Computed values

Within r²SCAN+rVV10//rev-vdW-DF2, the reaction acac* + HI* → Hacac* + I* on Ru(0001) (Hacac: acetylacetone (enol), acac: acetylacetonate) (remark: not checked against measurements) is found to have a ΔE_r (each adsorbed species calculated separately) of -1.97 eV. gaseous InMe2(NEt2) (name: (diethylamido)dimethylindium) was studied in binary-encounter-Bethe (BEB) theory on Hartree-Fock orbitals with an ωB97M-V threshold (remark: not checked against measurements), where its total cross section for ionization by electron impact at 8 eV equals 0.149 Å², its total cross section for ionization by electron impact at 10 eV equals 0.611 Å², its total cross section for ionization by electron impact at 12 eV equals 1.43 Å², its total cross section for ionization by electron impact at 15 eV equals 3.30 Å², its total cross section for ionization by electron impact at 20 eV equals 8.41 Å² and its total cross section for ionization by electron impact at 30 eV equals 15.7 Å². A Hf_{In} center in indium monoarsenide ([defect] = 1×10²⁰ cm⁻³, q = +1, ignoring scattering from mobile carriers) was studied in PBEsol (partly with r²SCAN force constants) + T-matrix and Boltzmann transport (remark: the same calculation in r2SCAN missed its lab check on dopants that give free carriers; the defect's scattering is probably a little low; the host's gap nearly or wholly closes in this functional), where its lattice thermal conductivity reduction at 300 K equals 39 % and its extra thermal resistivity at T = 300 K equals 31 m K/kW. Cl on C's site in B4C (Cm) (on the 2a site with 4 B neighbours at a mean 1.56 Å) was studied in r²SCAN with HSE06 band edges, where its zero-phonon line energy E_ZPL for capture of a hole by the defect with charge 0 equals 2.20 eV, its reorganization energy for hole capture by the q = 0 defect equals 0.26 eV, its avg. phonon energy (h⁺ capture at q = 0) equals 76 meV, its classical activation barrier to radiationless hole capture at a centre of charge 0 equals 3.58 eV and its emission linewidth at 300 K for hole capture by the 0 charge state equals 0.35 eV. the reaction Ni(iPr-dad)2(g) + SiCl4(g) + 2 H2(g) → NiSi(s) + 2 CH3C(CH2)NH2(g) + 2 CH2CNH(g) + 3 C2H4(g) + 4 HCl(g) (iPr-dad: 1,4-diisopropyl-1,4-diazabutadiene) was studied in RPBE//rev-vdW-DF2 (remark: this method missed its lab check, putting depositions too far uphill), where its reaction energy from total electronic energies equals 5.74 eV, its reaction free energy at 200 °C with each gas at 1 bar equals -0.81 eV, its reaction free energy at 300 °C with each gas at 1 bar equals -2.06 eV and its reaction free energy at 400 °C with each gas at 1 bar equals -3.29 eV. Within RPBE, Al in place of Co at the Σ = 5 (310) symmetric tilt grain boundary (tilt axis [001]) in fluorite CoSi2 (A = 0.89 nm² per solute) (remark: not checked against measurements; the host has moments that may be an artifact; the fracture surfaces are metastable) is found to have a ΔW_sep per solute atom (Rice-Wang), as-cleaved solute site, negative for embrittlement of -0.62 eV. Within B2GP-PLYP-D3(BJ)//ωB97X-D3(BJ), the gas-phase dissociative ionization e⁻ + nBuNH2 → NH2CH2CH2⁺ (rearranged) + C2H5 + 2 e⁻ (parent molecule: butylamine) (remark: this method's mean absolute error is over its lab check's limit) is found to have a minimum energy thermochemically required for the reaction at 0 K of 8.83 eV. the gas-phase dissociation SiEt(OMe)3 → SiEt(OMe)2 + OCH3 was studied in B2GP-PLYP-D3(BJ)//ωB97X-D3(BJ) (remark: not checked against measurements), where its bond strength (BDE, 0 K) equals 5.22 eV. hydroxylated bixbyite In2O3(111) [3.4 bridging OH nm⁻², 1.1 OH nm⁻² → F] (surface area of 1.78 nm² per cell) was studied in r²SCAN+rVV10 (remark: from a provisional projection), where its ICOHP_avg,before of retained In–O back bonds for surface In that ends up bonded to 1 added F equals -3.42 eV and its mean ICOHP of the intact In–O back bonds after modification, for surface In bonded to 1 added F equals -3.47 eV. Within r2SCAN, a Ga atom (bonded to 5 O; 2.60 Å from the defect) at interstitial H (charge +1; as a hydroxyl; nearest metals Ga at 2.5 Å, Ga at 2.6 Å, In at 2.9 Å, In at 3.3 Å and Zn at 3.5 Å) in amorphous InGaZnO_x (In/Ga/Zn molar ratio 1/3/2) (remark: not checked against measurements; a learned potential made the glass; without the cell's charged background, about 0.2 eV higher per unit of positive charge; with the core hole its sign may differ) is found to have an initial-state Ga 1s core-level binding energy shift relative to the Ga average in the defect-free film of 0.16 eV and a Ga 1s binding energy shift in the initial-state approximation, relative to the same atom without the defect of 0.36 eV. Within DD-PBE0 on HSE06 geometries, C on O's site next to N on O's site in α-Al2O3 (R-3c) (charge +1, spin 1, about C1 symmetry, nucleus: Al with 5 O at 1.84 to 2.00 Å and 1 C at 2.14 Å, 2.14 Å from the atom with the most spin) (remark: the ground state is unsure; the sign means little, as η is near 1) is found to have a ²⁷Al nuclear quadrupole coupling constant (NQCC) of 3.03 MHz. Within optB88-vdW//rev-vdW-DF2, cyclo[C(CC)CHCHCHCHCH]* + O* → cyclo[C(CC)CCHCHCHCH]* + OH* on Mo(111) (remark: the same calculation in rev-vdW-DF2 missed its lab check) is found to have an activation barrier from reactants adsorbed at infinite separation of 1.21 eV. The band of the Ga-O stretch of OH bonded to Ga (mixed with the antisymmetric Ga-O stretch of OH bonded to two Ga; the 2nd highest in wavenumber of 3 such; 2 modes per cell) on hydroxylated β-Ga2O3(010) surface with 5.8 terminal and 5.8 bridging OH groups per nm² (in-plane cell area of 1.4 nm²) was studied in r²SCAN+rVV10 (remark: noisy force constants), where its longitudinal interatomic force constant (Cartesian IFC) of the bond equals 12.7 eV/Å². The reaction Ti-O + H2O → Ti-OH + H-O of one molecule with one Ti-O bond in SrTiO3 glass (minimum encountered when sampling such bonds) was studied in r²SCAN on r²SCAN+rVV10 geometries (remark: the same calculation in r2SCAN+rVV10 missed its lab check on reaction energies; a learned potential made the glass; the search is unsure in glasses with a metal; the attacked bond doesn't fully break), where its energy of reaction from the separated gas molecule and glass, negative when energetically favored equals -1.14 eV. Gd-doped wurtzite AlN with Gd on 33.3% of cation sites (zero stress, single Al32Gd16N48 SQS, homogeneous polarization switching via the nonpolar h-BN-like phase) was studied in LDA, where its spontaneous polarization P_s (half the switched charge along c) equals 108.6 μC/cm2. Within PBE0-D3(BJ)//ωB97X-D3(BJ), dissociative electron attachment to gas-phase SiF2(OH) producing SiF2⁻ and OH (remark: not checked against measurements) is found to have a minimum energy thermochemically required for the reaction at 0 K of 3.00 eV. Within DD-RSH-CAM, a Re_{Ta} center in B-tantalum(V) oxide (C2/c, no. 15) is found to have a highest thermodynamically stable charge state of 2 e and a lowest stable charge state q of -3 e. aqueous [Ga(C2H4NO2)(OH)(H2O)3]⁺ (octahedral, singlet, ligand bound by 1 amine N and 1 carboxyl O; ligand, in any protonation state: glycinate) was studied in B3LYP-D4/C-PCM with 12 explicit outer waters, where its mean coordination bond length ⟨Ga–O(carboxyl)⟩ equals 1.971 angstrom, its average bond distance between Ga and the amine N of the ligand equals 2.086 angstrom, its d_avg(Ga–OH) equals 1.904 angstrom, its average Ga–O_w bond distance equals 2.060 angstrom, its number of hydrogen bonds donated to outer-sphere water molecules equals 8 and its total number of HBs accepted from the outer solvating waters equals 5. Within ωB97M-V//r²SCAN+rVV10, the reaction O-H* + Hf(OtBu)4 → O-Hf(OtBu)3* + tBuOH (Hf(OtBu)4 = tetrakis(tert-butoxo)hafnium) at a full inhibitor layer of acetylacetone (enol) (bound by Hacac + OH* → C5H7O2* + H2O; 3.3 per nm²), less one molecule per cell, on a-HfO2 (6.7 OH/nm²) (A = 1.19 nm² per cell) (remark: not checked against measurements; a surface atom is drawn up, over an unknown barrier; one patch of a glass that a learned potential made) is found to have a reaction energy from the separated reactants to the adsorbed products of 0.54 eV and a ΔE_rxn (separated reactants → separated products) of 1.06 eV. Within r2SCAN, H at the fcc Ir Σ5 (210)[001] symmetric tilt GB (A = 0.83 nm² per solute) (remark: this method missed its lab check) is found to have an E_seg at the most stable segregation site, relative to an interstitial site in bulk Ir (negative if bound) of -0.90 eV. Within r²SCAN+rVV10//rev-vdW-DF2, the CH(ads) layer on MoSi2(110) (tetragonal phase, Mo/Si-term.) (in-plane cell area 1.25 nm²) (remark: not checked against measurements) is found to have an E_f per adsorbate at 0.8 nm⁻² (average, referenced to CH4(g) and H2(g)) of 0.25 eV, an E_f per adsorbate at 2.4 nm⁻² (average, referenced to CH4(g) and H2(g)) of 0.45 eV, an E_f per adsorbate at 5.6 nm⁻² (average, referenced to CH4(g) and H2(g)) of 0.91 eV, an E_f per adsorbate at 6.4 nm⁻² (average, referenced to CH4(g) and H2(g)) of 1.10 eV and an E_f per adsorbate at 8.0 nm⁻² (average, referenced to CH4(g) and H2(g)) of 1.46 eV. Within ωB97M-V/SMD//B3LYP-D4 with 12 explicit outer waters and a learned potential's vibrations, the aqueous conversion of [Zn(C6H4O2)(OH)(H2O)]⁻ (tetrahedral, singlet, ligand bound by 2 phenolic O) to [Zn(C6H4O2)(OH)(H2O)3]⁻ (octahedral, singlet, ligand bound by 2 phenolic O) (balanced by liquid water; ligand, in any protonation state: catecholate) (remark: not checked against measurements; unsure by about 10 kJ/mol) is found to have a ΔG⦵ at 25 °C of 14.0 kJ mol⁻¹. An ordered monolayer of the carboxylic acid C13H26O2 (R-COOH → RCOO* + ½ H2, R = dodecyl) on bare (0001)-oriented cobalt surface (grafting density 3.81 molecules/nm², 1 per simulation cell) was studied in BEEF-vdW on rev-vdW-DF2 geometries (remark: not checked against measurements; uncertain by about 0.2 μB), where its ΔM_spin of the FM slab upon adsorption equals 0.0 μB per molecule. the first intermediate along the pathway for aqueous Si–Ge cleavage by HF in SiGe modeled as the SiH2F-GeH3 cluster (3 further explicit waters, etchant at 1 mol/L, associative path; at this point: adduct) was studied in ωB97M-V/SMD//B3LYP-D4, where its Wiberg bond index of the Si–Ge bond to the leaving group equals 0.94, its charge of the central Si in Knizia's intrinsic atomic orbital scheme equals 1.00 e and its leaving-germanium IAO charge equals 0.15 e. gaseous Ni(NH2NH)(tmeda)Cl (tmeda: tetramethylethylenediamine) was studied in r²SCAN-D4//ωB97X-D3(BJ) (remark: a ground state's spin is unsure), where its ΔE_ST (singlet minus triplet) equals -5.3 kJ mol⁻¹. Within one-shot HSE06 on r²SCAN+rVV10 orbitals and geometries, a free-standing (001) film of 6 cation layers cut from tetragonal (P42/nmc) Hf0.5Zr0.5O2 (indexed on a 3.6 × 3.6 × 5.2 Å cell, Hf and Zr in alternate planes, at -3% biaxial strain, bare) (remark: not checked against measurements; the k-mesh can miss a band edge) is found to have an ionisation energy I (mean of top and bottom faces) of 8.78 eV, an electron affinity averaged over both surfaces of 3.18 eV and a calculated electronic band gap (counting any surface states) of 5.61 eV. The reaction Si-O + NH3 → Si-NH2 + H-O of one molecule with one Si-O bond in Al2SiO5 glass (single representative site, bond length 1.61 Å, bond angle 150° at the leaving O, nearest neighbors 4 O for the attacked Si and 1 Si and 1 Al for the leaving O) was studied in transition-state theory on r²SCAN+rVV10 (remark: not checked against measurements; a learned potential made the glass; other bonds change too; may be several orders of magnitude too high; the search is unsure in glasses with a metal; the highest of 2 saddles; the attacked bond doesn't fully break; a higher saddle may lie on the way; no tunnelling or back reaction), where its log10(r/s⁻¹) for the per-bond rate r at 25 °C and an equilibrium gas pressure of 1 bar equals -38.8. Within PBE0-D3(BJ)//ωB97X-D3(BJ), dissociative electron attachment to gas-phase Li(OAc) giving Li⁻ + OAc (remark: not checked against measurements) is found to have a minimum energy thermochemically required for the reaction at 0 K of 4.40 eV. The reaction SiH2Cl2(g) → SiHCl2* + H* (dissociative adsorption) at two neighbouring top atoms (bare Si and bare Si) on Si(111) surface with all other surface sites capped by H (A = 1.15 nm² per surface cell) was studied in r²SCAN+rVV10, where its ZPE contribution to the surface reaction barrier E_a, referenced to the adsorbed reactant equals -0.06 eV, its ΔZPE of the transition state relative to the separated reactants equals -0.06 eV, its zero-point energy correction to the adsorption energy before reaction equals 0.00 eV and its zero-point vibrational energy (ZPVE) correction to the reaction energy of the product relative to the separated reactants equals 0.02 eV. Within rev-vdW-DF2, the reaction Al(CH3CH(CH2)CH3)2(acac)* → Al(CH3CH(CH2)CH3)(acac)* + CH3CH(CH2)CH3* on Al/Ni-terminated NiAl(110) (acac: acetylacetonate) (remark: this method puts whole depositions too far uphill) is found to have a ΔE_r (each adsorbed species calculated separately) of -0.20 eV. gaseous Ta(NEt)H3 was studied in PBE0-D3(BJ), where its dipole moment μ equals 0.29 D, its highest occupied molecular orbital eigenvalue, ε_HOMO equals -7.75 eV, its calculated E_gap (HOMO-LUMO) equals 5.93 eV, its zero-point vibrational energy equals 237.7 kJ mol⁻¹, its standard molar entropy S°_m(298 K) equals 348 J/(mol K) and its harmonic ν̃ of the most intense IR band equals 1826 cm⁻¹. Within optB88-vdW//rev-vdW-DF2, the reaction AlCpI* → AlI* + (Cp)* on Al/Rh-terminated RhAl(110) (remark: this method puts whole depositions too far uphill) is found to have a ΔE_r (each adsorbed species calculated separately) of 0.00 eV.